{"formula": "HfMnZn2", "sg": "P6_3mc", "case": "compare: mixture", "xc": "PBEsol against the same mixture relaxed again", "PBEsol decomposition energy ΔE_decomp (compound minus competing-phase mixture) [meV atom⁻¹]": 68}
{"formula": "Ag4PtSe3", "sg": "P2_1/c", "case": "compare: mixture", "xc": "PBEsol against the same mixture relaxed again", "PBEsol decomposition energy ΔE_decomp (compound minus competing-phase mixture) [meV atom⁻¹]": 69}
{"formula": "HfCo2Bi", "sg": "Fm-3m", "case": "compare: mixture", "xc": "PBEsol against the same mixture relaxed again", "PBEsol decomposition energy ΔE_decomp (compound minus competing-phase mixture) [meV atom⁻¹]": 291}
{"formula": "ThGaSi", "sg": "I4_1md", "case": "compare: mixture", "xc": "PBEsol against the same mixture relaxed again", "PBEsol decomposition energy ΔE_decomp (compound minus competing-phase mixture) [meV atom⁻¹]": 34}
{"formula": "Co8Pd", "sg": "I4/mmm", "case": "compare: mixture", "xc": "PBEsol against the same mixture relaxed again", "PBEsol decomposition energy ΔE_decomp (compound minus competing-phase mixture) [meV atom⁻¹]": 47}
{"formula": "Li3WO4(OH)", "sg": "P-1", "case": "compare: mixture", "xc": "PBEsol against the same mixture relaxed again", "PBEsol decomposition energy ΔE_decomp (compound minus competing-phase mixture) [meV atom⁻¹]": 26}
{"formula": "Y2PtAs2", "sg": "P6_3mc", "case": "compare: mixture", "xc": "PBEsol against the same mixture relaxed again", "PBEsol decomposition energy ΔE_decomp (compound minus competing-phase mixture) [meV atom⁻¹]": 28}
{"formula": "Nb5Si3", "sg": "I4/mcm", "case": "compare: mixture", "xc": "PBEsol against the same mixture relaxed again", "PBEsol decomposition energy ΔE_decomp (compound minus competing-phase mixture) [meV atom⁻¹]": -55}
{"formula": "AgNOF4", "sg": "P2_1/c", "case": "compare: mixture", "xc": "PBEsol against the same mixture relaxed again", "PBEsol decomposition energy ΔE_decomp (compound minus competing-phase mixture) [meV atom⁻¹]": -36}
{"formula": "Co7Al", "sg": "Im-3m", "case": "compare: mixture", "xc": "PBEsol against the same mixture relaxed again", "PBEsol decomposition energy ΔE_decomp (compound minus competing-phase mixture) [meV atom⁻¹]": 117}
{"formula": "Fe2Be17", "sg": "R-3m", "case": "compare: mixture", "xc": "PBEsol against the same mixture relaxed again", "PBEsol decomposition energy ΔE_decomp (compound minus competing-phase mixture) [meV atom⁻¹]": -23}
{"formula": "rock-salt niobium monocarbide", "case": "compare: mixture", "xc": "PBEsol against the same mixture relaxed again", "PBEsol decomposition energy ΔE_decomp (compound minus competing-phase mixture) [meV atom⁻¹]": 12}